1. Zr₅Ga₄ in P6₃/mcm, sodium at the zirconium position (Na_Zr) (14-fold site), 1 out of 20: SevenNet-0 (machine-learned potential) substitution energy 1.51 eV
2. Ba3Al5 in P63/mmc: GGA-PBEsol density of states within about 0.4 eV of the Fermi level 0.498 states/eV per atom
3. Mg2C in Fm-3m: r2SCAN+rVV10 computed widest gap near the Fermi level 1.087 eV, computed gap between filled and empty levels 1.087 eV
4. Ni3P, (001) film, about 10 Å thick, with Co for the outermost Ni: r²SCAN density of states within about 0.2 eV of the Fermi level 0.565 states/eV per atom, spin polarisation near the Fermi level -9.40 %, largest spin moment on one atom 1.512 μB
5. YCuMnTe₃ in Cmcm, 2D form, 1-layer slab: r2SCAN+rVV10 density of states within about 0.2 eV of the Fermi level 0.060 states/eV per atom, spin polarisation near the Fermi level 15.20 %, largest spin moment on one atom 4.299 μB
6. Fr3FeF6 in Fm-3m, (110) surface, 13.5 Å film: GGA-PBEsol surface energy 0.16 J/m²
7. Fe₁₃Co₃ in P4/mmm, neutral vacant cobalt site (Va_Co) (site 3 of 3), 32 atoms/cell: r²SCAN density of states within about 0.4 eV of the Fermi level 0.558 states/eV per atom, spin polarisation near the Fermi level -51.46 %, net spin moment of the cell 78.55 μB, largest spin moment on one atom 2.943 μB
8. (110) zircon-type TmVO₄ surface, slab thickness = 5.0 Å: PBEsol+SOC net moment 0.30 μB per atom
9. (110) MgSc₃Ru₂ surface in P4/mmm, slab thickness = 4.5 Å: HSE work function 3.75 eV
10. YSc₃Rh₄Te₄ in P-43m: HSE energy of formation -1.38 eV per atom
11. beta′-MoO₃, cadmium at the molybdenum position (Cd_Mo) (4-fold site), 1 out of 8: SCAN+rVV10 (remark: doubtful: it includes the strain energy of another functional's geometry) substitution energy 11.32 eV
12. SnC₂O₄ in C2/c, arsenic at the tin position (As_Sn), 1 out of 6: r2SCAN+rVV10 lattice constant a 10.23 Å, lattice constant b 5.406 Å, lattice constant c 8.188 Å, mean distance from the doped site to its 4 nearest neighbours 1.967 Å, change in volume per atom -0.966 %
13. Y₄CNO₂ in I4/mmm: LDA density of states within about 0.4 eV of the Fermi level 0.206 states/eV per atom
14. (101) LuAgTe₂ surface in P-42₁m, slab thickness = 7.7 Å: HSE surface energy 0.42 J/m²
15. Mg2Rh3Ge2 in R-3m, (10-11) surface, 10.9 Å film: OFR2 (remark: doubtful: it includes the strain energy of another functional's geometry) surface energy 1.66 J/m²
16. PNF₂ in Cmc2₁: TPSSh computed widest gap near the Fermi level 7.247 eV, computed gap between filled and empty levels 7.247 eV
17. Lu₅ScIrO₁₂ in P1: r²SCAN net moment 0.16 μB per atom
18. Ti₃Ga, slab model of the (111) surface, slab thickness of about 9 Å: HSE density of states within about 0.2 eV of the Fermi level 0.844 states/eV per atom
19. BaCaIr₂N₂ in P-4m2, neutral vacant barium site (Va_Ba), 24 atoms/cell: v2-sregTM (remark: doubtful) density of states within about 0.4 eV of the Fermi level 0.466 states/eV per atom
20. TaWSSe3 in P-3m1, neutral W-on-Ta antisite, 36-atom cell, from the pure elements: MS-PBEl (remark: doubtful: it includes the strain energy of another functional's geometry) defect formation energy 0.69 eV
21. LuPb2 in I4/mmm: LDA density of states within about 0.2 eV of the Fermi level 0.927 states/eV per atom, mean Fermi velocity 5.999 10⁵ m/s
22. Ca4MgAg in P4/mmm, In substituting for Mg, 25% In: rev-vdW-DF2 density of states within about 0.4 eV of the Fermi level 0.844 states/eV per atom
23. Al₂Ga₃NP₄ in C2: PBE0 (remark: doubtful: it includes the strain energy of another functional's geometry) energy of mixing from Al5NP4 and Ga5NP4 in the I-4 structure -15.23 meV/atom
24. NbV₃O₈ in Pm, neutral vacant vanadium site (Va_V) (site 1 of 3), 24-atom simulation cell, with respect to the elemental phases: r²SCAN (remark: doubtful: it includes the strain energy of another functional's geometry) defect formation energy 4.69 eV